Computed values

* trigonal InGeAsS (space group #156), wavelength: 580, thickness: 500, diameter: 5, bias: 0, gap: HSE06, bands: semilocal: a photodiode's simulation (drift-diffusion, with HSE06's gap and AMSET on r²SCAN's bands) photodiode f_3dB 51.72 GHz, quantum efficiency at a wavelength of 580 nm 100 %, efficiency-bandwidth product 51.59 GHz, saturation current density J_sat 4191.5 A/cm²
* tetragonal TlAl3As4 (space group #121), wavelength: 630, thickness: 600, diameter: 10, bias: 0.5, gap: HSE06, bands: semilocal: a photodiode's simulation (drift-diffusion, with HSE06's gap and AMSET on r²SCAN's bands) photodiode f_3dB 36.47 GHz, quantum efficiency at a wavelength of 630 nm 89 %, efficiency-bandwidth product 32.34 GHz, saturation current density J_sat 7962.5 A/cm²
* h-magnesium oxide, wavelength: 213, thickness: 1000, diameter: 30, bias: 2, gap: HSE06, bands: semilocal: a photodiode's simulation (drift-diffusion, with HSE06's gap and AMSET on r²SCAN's bands) photodiode f_3dB 29.44 GHz, quantum efficiency at a wavelength of 213 nm 97 %, efficiency-bandwidth product 28.51 GHz, saturation current density J_sat 4653.1 A/cm²
* orthorhombic IrP2 (iridium diphosphide) (space group #43), wavelength: 630, thickness: 600, diameter: 10, bias: 0.5, gap: HSE06, bands: semilocal: a photodiode's simulation (drift-diffusion, with HSE06's gap and AMSET on r²SCAN's bands) photodiode f_3dB 20.89 GHz, quantum efficiency at a wavelength of 630 nm 11 %, efficiency-bandwidth product 2.22 GHz
* Hg13Cd2As8Cl12 (space group P21/c): a photodiode's simulation (drift-diffusion, with HSE06's gap and AMSET on r²SCAN's bands) photodiode f_3dB 0.61 GHz, efficiency-bandwidth product 0.61 GHz, saturation current density J_sat 61.8 A/cm², quantum efficiency at a wavelength of 355 nm 100 %
* cubic Ge31Si (space group #217), wavelength: 940, thickness: 600, diameter: 5, bias: 1.2, gap: HSE06, bands: hse06, electron mobility: 3900, hole mobility: 1900: a photodiode's simulation (drift-diffusion from r²SCAN and HSE06, with an input set by hand) (remark: with an input set by hand) photodiode f_3dB 132.40 GHz, quantum efficiency at a wavelength of 940 nm 78 %, efficiency-bandwidth product 103.38 GHz, saturation current density J_sat 48636.4 A/cm²
* orthorhombic BeIrSbS2 (space group #29), wavelength: 430, thickness: 500, diameter: 20, bias: 1.2, gap: HSE06, bands: semilocal: a photodiode's simulation (drift-diffusion, with HSE06's gap and AMSET on r²SCAN's bands) photodiode f_3dB 26.97 GHz, quantum efficiency at a wavelength of 430 nm 99 %, efficiency-bandwidth product 26.79 GHz, saturation current density J_sat 5761.9 A/cm²
* monoclinic TiSi39C40 (space group #8), wavelength: 355, thickness: 2000, diameter: 80, bias: 5, gap: HSE06, bands: semilocal: a photodiode's simulation (drift-diffusion, with HSE06's gap and AMSET on r²SCAN's bands) photodiode f_3dB 10.51 GHz, quantum efficiency at a wavelength of 355 nm 65 %, efficiency-bandwidth product 6.79 GHz, saturation current density J_sat 1387.2 A/cm²
* LuYGaSbO7 (space group C2/c): a photodiode's simulation (drift-diffusion, with HSE06's gap and AMSET on r²SCAN's bands) photodiode f_3dB 3.73 GHz, efficiency-bandwidth product 3.69 GHz, saturation current density J_sat 276.0 A/cm², quantum efficiency at a wavelength of 248 nm 99 %
* BaZn2As2 (space group Pnma), wavelength: 940, thickness: 600, diameter: 5, bias: 1.2, gap: HSE06, bands: hse06: a photodiode's simulation (drift-diffusion, with HSE06's gap and carriers and r²SCAN's spectrum) photodiode f_3dB 18.31 GHz, quantum efficiency at a wavelength of 940 nm 38 %, efficiency-bandwidth product 7.01 GHz, saturation current density J_sat 8949.1 A/cm²
* rhombohedral ZrGe2N4 (space group #166), wavelength: 355, thickness: 2000, diameter: 50, bias: 3, gap: HSE06, bands: semilocal: a photodiode's simulation (drift-diffusion, with HSE06's gap and AMSET on r²SCAN's bands) photodiode f_3dB 8.59 GHz, quantum efficiency at a wavelength of 355 nm 99 %, efficiency-bandwidth product 8.54 GHz, saturation current density J_sat 1364.6 A/cm²
* rhombohedral Sb2TeSe2 (space group #166): a photodiode's simulation (drift-diffusion, with HSE06's gap and AMSET on r²SCAN's bands) photodiode f_3dB 12.08 GHz, efficiency-bandwidth product 12.08 GHz, saturation current density J_sat 6358.5 A/cm², quantum efficiency at a wavelength of 630 nm 100 %
* hexagonal CoAuO2 (space group #194), wavelength: 530, thickness: 600, diameter: 10, bias: 0.5, gap: HSE06, bands: semilocal: a photodiode's simulation (drift-diffusion, with HSE06's gap and AMSET on r²SCAN+U's bands) photodiode f_3dB 36.23 GHz, quantum efficiency at a wavelength of 530 nm 100 %, efficiency-bandwidth product 36.23 GHz, saturation current density J_sat 3167.7 A/cm²
* tetragonal ordered Mg0.8Cd0.2S (space group #87), wavelength: 248, thickness: 2000, diameter: 50, bias: 3, gap: HSE06, bands: semilocal: a photodiode's simulation (drift-diffusion, with HSE06's gap and AMSET on r²SCAN's bands) photodiode f_3dB 3.21 GHz, quantum efficiency at a wavelength of 248 nm 100 %, efficiency-bandwidth product 3.21 GHz, saturation current density J_sat 279.6 A/cm²
* monoclinic Al4As2S3 (space group #9), wavelength: 266, thickness: 1200, diameter: 40, bias: 3, gap: HSE06, bands: semilocal: a photodiode's simulation (drift-diffusion, with HSE06's gap and AMSET on r²SCAN's bands) photodiode f_3dB 15.01 GHz, quantum efficiency at a wavelength of 266 nm 100 %, efficiency-bandwidth product 15.01 GHz, saturation current density J_sat 1043.8 A/cm²
* hexagonal KGeAs (space group #186), wavelength: 630, thickness: 600, diameter: 10, bias: 0.5, gap: HSE06, bands: semilocal: a photodiode's simulation (drift-diffusion, with HSE06's gap and AMSET on r²SCAN's bands) photodiode f_3dB 48.62 GHz, quantum efficiency at a wavelength of 630 nm 97 %, efficiency-bandwidth product 47.12 GHz, saturation current density J_sat 5220.3 A/cm²
* zinc blende boron antimonide, wavelength: 266, thickness: 1000, diameter: 30, bias: 2, gap: HSE06, bands: semilocal: a photodiode's simulation (drift-diffusion, with HSE06's gap and AMSET on r²SCAN's bands) photodiode f_3dB 36.19 GHz, quantum efficiency at a wavelength of 266 nm 100 %, efficiency-bandwidth product 36.19 GHz, saturation current density J_sat 3841.6 A/cm²
* rhombohedral SrGa2Si2As2 (space group #166), wavelength: 850, thickness: 1000, diameter: 20, bias: 1, gap: HSE06, bands: hse06: a photodiode's simulation (drift-diffusion, with HSE06's gap and carriers and r²SCAN+rVV10's spectrum) photodiode f_3dB 19.12 GHz, quantum efficiency at a wavelength of 850 nm 70 %, efficiency-bandwidth product 13.30 GHz, saturation current density J_sat 1850.6 A/cm²
* tetragonal ordered Mg0.5Zn0.5GeAs2 (space group #82), wavelength: 670, thickness: 2500, diameter: 30, bias: 5, gap: HSE06, bands: semilocal: a photodiode's simulation (drift-diffusion, with HSE06's gap and AMSET on r²SCAN's bands) photodiode f_3dB 34.05 GHz, quantum efficiency at a wavelength of 670 nm 100 %, efficiency-bandwidth product 34.05 GHz, saturation current density J_sat 3490.6 A/cm²
* trigonal Hg3HfTe2Br6 (space group #164), wavelength: 355, thickness: 2000, diameter: 50, bias: 3, gap: HSE06, bands: semilocal: a photodiode's simulation (drift-diffusion, with HSE06's gap and AMSET on r²SCAN's bands) photodiode f_3dB 0.31 GHz, quantum efficiency at a wavelength of 355 nm 83 %, efficiency-bandwidth product 0.26 GHz, saturation current density J_sat 83.9 A/cm²
* orthorhombic Ge3O3N2 (space group #36), wavelength: 248, thickness: 2000, diameter: 50, bias: 3, gap: HSE06, bands: hse06: a photodiode's simulation (drift-diffusion, with HSE06's gap and carriers and r²SCAN's spectrum) photodiode f_3dB 4.62 GHz, quantum efficiency at a wavelength of 248 nm 100 %, efficiency-bandwidth product 4.62 GHz, saturation current density J_sat 536.8 A/cm²
* Ho4In2O9 (space group Cmc21), wavelength: 213, thickness: 1200, diameter: 40, bias: 3, gap: HSE06, bands: semilocal: a photodiode's simulation (drift-diffusion, with HSE06's gap and AMSET on r²SCAN's bands) photodiode f_3dB 10.85 GHz, quantum efficiency at a wavelength of 213 nm 100 %, efficiency-bandwidth product 10.85 GHz, saturation current density J_sat 1405.3 A/cm²
* trigonal BaAs2O6 (space group #162), wavelength: 193, thickness: 2000, diameter: 80, bias: 5, gap: HSE06, bands: semilocal: a photodiode's simulation (drift-diffusion, with HSE06's gap and AMSET on r²SCAN's bands) photodiode f_3dB 2.88 GHz, quantum efficiency at a wavelength of 193 nm 100 %, efficiency-bandwidth product 2.88 GHz, saturation current density J_sat 284.0 A/cm²
* orthorhombic LaGaSnO5 (space group #55), wavelength: 193, thickness: 1200, diameter: 40, bias: 3, gap: HSE06, bands: semilocal: a photodiode's simulation (drift-diffusion, with HSE06's gap and AMSET on r²SCAN's bands) photodiode f_3dB 13.41 GHz, quantum efficiency at a wavelength of 193 nm 100 %, efficiency-bandwidth product 13.41 GHz, saturation current density J_sat 1936.9 A/cm²